Q: What does WC give for a (0001) slab of rhombohedral samarium metal (Sm) [R-3m] (6.1 Å film)?
A: The N(E) within ~0.2 eV of EF is 8.132 states/eV per atom, the spin polarisation near the Fermi level is 85.77 % and the highest spin moment of any atom is 5.929 μB.

Task: estimate the PBEsol result for orthorhombic HfMo [Cmmm].
Answer: N(E) within ~0.2 eV of EF 1.072 states/eV per atom and mean Fermi speed 5.299 10⁵ m/s

Q: What does r2SCAN give for the (100) surface of HfCoNiSi2 [I-4m2] (5.5 Å film) (remark: doubtful: the cell's symmetry or starting geometry may have kept it from a lower structure)?
A: The N(E) within ~0.2 eV of EF is 0.940 states/eV per atom.

Task: estimate the r2SCAN result for the monoclinic MoTa2W2 (010) surface [Cm] (9.0 Å film).
Answer: N(E) within ~0.2 eV of EF 0.726 states/eV per atom

Q: What does PBE give for a (001) slab of copper (Cu) (10.7 Å film) (remark: doubtful)?
A: The N(E) within ~0.2 eV of EF is 0.333 states/eV per atom.

Q: What does LDA give for the 2H AlCu3 martensite (100) surface (8.3 Å film)?
A: The N(E) within ~0.2 eV of EF is 0.380 states/eV per atom.

Q: What does revPBE give for a (001) film of In2Sn (about 7 Å thick ({110} on the underlying tetragonal axes), with Cd for the outermost In)?
A: The N(E) within ~0.2 eV of EF is 0.526 states/eV per atom.

Task: estimate the PBEsol result for the rock-salt zirconium(IV) carbide (001) surface [Fm-3m] (14.1 Å film).
Answer: N(E) within ~0.2 eV of EF 0.135 states/eV per atom

Task: estimate the PBE result for a (100) slab of tetragonal iron dichloride (FeCl2) [P4_2/mnm] (14.8 Å film) (remark: not the ground state; doubtful).
Answer: N(E) within ~0.2 eV of EF 0.995 states/eV per atom

Q: What does rev-vdW-DF2 give for orthorhombic ordered WGe0.5Si1.5 [Amm2] (remark: doubtful)?
A: The N(E) within ~0.2 eV of EF is 0.125 states/eV per atom.

Q: What does PBEsol give for the B2 MnNi (110) surface [Pm-3m] (12.2 Å film)?
A: The N(E) within ~0.2 eV of EF is 0.659 states/eV per atom, the spin polarisation near the Fermi level is -29.11 % and the highest spin moment of any atom is 3.570 μB.

Q: What does PBE give for a (10-10) slab of rhombohedral nickel monoaluminide (NiAl) [R-3m] (6.3 Å film)?
A: The N(E) within ~0.2 eV of EF is 0.634 states/eV per atom.